PBE gives a 2D sheet of ordered In0.75Ga0.25Se0.75S0.25 (-2.4% equibiaxial in-plane strain) an electron band mass of 0.20 m0.
PBE predicts that BaSrMn2O6 [P-6m2] (remark: not the ground state; doubtful: the gap is so narrow that the bands may be inverted) has an electron band mass of 0.83 m0.
PBEsol predicts that defect chalcopyrite CdIn2Te4 (+0.8% axial strain in the [001] direction) has an electron band mass of 0.08 m0. Measurements on unstrained CdIn2Te4 (I-4) find an electron mass of 0.15 m_e (approximate, thermoelectric power).
PBE gives LiNbO3 [C2/m] (under biaxial strain of -0.5% in the (001) plane) an electron band mass of 1.36 m0.
PBEsol predicts that delafossite CuRhO2 (sheared by +2.25% between the [0001] and [1-100] axes) (remark: doubtful) has an electron band mass of 0.52 m0.
LDA gives K2NiF4-type Ca2SiO4 [I4/mmm] (+2% (110) biaxial strain, out-of-plane dimension fixed) an electron band mass of 0.63 m0.
PBE+D3(BJ) gives ordered W0.5Mo0.5S0.5Se1.5 [P3m1] (under biaxial strain of -2.25% in the (0001) plane) an electron band mass of 0.43 m0.
PBE predicts that LaZnPO [P4/nmm] (under biaxial strain of +0.5% in the (100) plane) has an electron band mass of 0.26 m0.